Calculations on hexagonal MoSe2Te2V in #187 with r2SCAN+rVV10 yield a net magnetization of 0.2 Bohr magnetons per atom.